First-principles data

Q: What does HSE06@PBE give for neutral tantalum on the niobium site (Ta_{Nb}) in ordered KTa₀.₅Nb₀.₅O₃ [Fm3̄m, no. 225] (calculated in a cell of 40 atoms)?
A: The calculated widest gap near the Fermi level is 3.690 eV and the calculated gap between filled and empty levels is 3.690 eV.
As measured, undoped KTa0.5Nb0.5O3 (alloy) has a band gap of 3.6 eV.

Q: What does DFT-PBE give for a (001) slab of Co1 P1 Re1 [Pnma, no. 62] (10.1-Å-thick slab)?
A: The density of states within about 0.2 eV of the Fermi level is 0.900 states/eV per atom.

Q: What does DFT-PBE give for Ni1 Pd1 [Pmmn, no. 59]?
A: The longitudinal speed of sound in a polycrystal is 4.936 km/s, the transverse speed of sound in a polycrystal is 2.367 km/s and the elastic Debye temperature is 334.4 K.

Task: estimate the MACE-MPA-0 (machine-learned potential) result for a (110) slab of ordered Sc₀.₅Ga₀.₂₅Al₀.₂₅N [P4/mmm, no. 123] (10.8-Å-thick slab).
Answer: surface energy 0.89 J/m²